Simulation summary

Q: What does PBEsol give for PmPd6Bi [Fm-3m] (remark: 4f moments left out)?
A: The net spin moment is 0.00 Bohr magnetons per atom.

Task: estimate the PBE result for LiMnCoSi [#216].
Answer: net spin moment 0.75 Bohr magnetons per atom

Task: estimate the HSE06 result for CsAg2NbO4 [#121].
Answer: net spin moment 0.00 Bohr magnetons per atom

Q: What does r2SCAN give for Hf2ZrO6 [#189]?
A: The net spin moment is 0.00 Bohr magnetons per atom.

Q: What does PBE give for BaVO2N [Cmc21]?
A: The net spin moment is 0.00 Bohr magnetons per atom.

Task: estimate the HSE06 result for K2HgPdF6 [#225].
Answer: net spin moment 0.00 Bohr magnetons per atom

Task: estimate the r2SCAN result for Y2NiAuAl6 [#99].
Answer: net spin moment 0.00 Bohr magnetons per atom

Task: estimate the r2SCAN result for V3Cr2B12 [#166].
Answer: net spin moment 0.00 Bohr magnetons per atom

Task: estimate the r2SCAN result for U3ZrN4Te2 [P4/mmm].
Answer: net spin moment 0.60 Bohr magnetons per atom

Q: What does r2SCAN+rVV10 give for Ta2BSe2 [#166]?
A: The net spin moment is 0.00 Bohr magnetons per atom.

Q: What does r2SCAN give for AlSbSiO6 [P312]?
A: The net spin moment is 0.00 Bohr magnetons per atom.

Q: What does r2SCAN+U give for Na2CrCl4 [#14]?
A: The net spin moment is 0.00 Bohr magnetons per atom.

Q: What does r2SCAN+rVV10 give for Sr4Cu2Fe2O9 [#123]?
A: The net spin moment is 0.00 Bohr magnetons per atom.

Task: estimate the r2SCAN result for Sc3Pd2CuAl3 [#189].
Answer: net spin moment 0.00 Bohr magnetons per atom

Q: What does r2SCAN+rVV10 give for BaPd3O6 [C2/m]?
A: The net spin moment is 0.00 Bohr magnetons per atom.

Task: estimate the HSE06 result for KMgBi [#129].
Answer: net spin moment 0.00 Bohr magnetons per atom

Task: estimate the HSE06 result for rock salt ZrN.
Answer: net spin moment 0.00 Bohr magnetons per atom

Task: estimate the r2SCAN result for Fe13Pt3 [#221].
Answer: net spin moment 2.44 Bohr magnetons per atom

Task: estimate the PBE result for RbGa3 [#119].
Answer: net spin moment 0.00 Bohr magnetons per atom

Task: estimate the r2SCAN+U result for MgFe2O3 [#5].
Answer: net spin moment 0.00 Bohr magnetons per atom

Q: What does r2SCAN give for Ti2Pd2In [#127]?
A: The net spin moment is 0.00 Bohr magnetons per atom.

Q: What does r2SCAN give for TlI [#225]?
A: The net spin moment is 0.00 Bohr magnetons per atom.

Task: estimate the r2SCAN result for NaCaBN2 [Cmcm].
Answer: net spin moment 0.00 Bohr magnetons per atom

Task: estimate the r2SCAN result for Ca2Ni3Zn14 [#166].
Answer: net spin moment 0.00 Bohr magnetons per atom

Q: What does r2SCAN+rVV10 give for Sr2CoO3F [#107]?
A: The net spin moment is 0.00 Bohr magnetons per atom.

Q: What does r2SCAN+rVV10 give for NaInI4 [#13]?
A: The net spin moment is 0.00 Bohr magnetons per atom.

Q: What does r2SCAN+rVV10 give for Cr2CF2 [P63mc]?
A: The net spin moment is 0.00 Bohr magnetons per atom.

Task: estimate the r2SCAN+rVV10 result for NiI2Br2 [#12].
Answer: net spin moment 0.00 Bohr magnetons per atom

Q: What does r2SCAN+rVV10 give for KNa2BiF6 [#7]?
A: The net spin moment is 0.00 Bohr magnetons per atom.

Task: estimate the r2SCAN+U result for La2CoO4 [#72] (remark: the magnetic order is undecided).
Answer: net spin moment 0.43 Bohr magnetons per atom

Q: What does r2SCAN+rVV10 give for InSbF6 [R-3]?
A: The net spin moment is 0.00 Bohr magnetons per atom.

Q: What does r2SCAN+rVV10 give for ZrI2 [#160]?
A: The net spin moment is 0.00 Bohr magnetons per atom.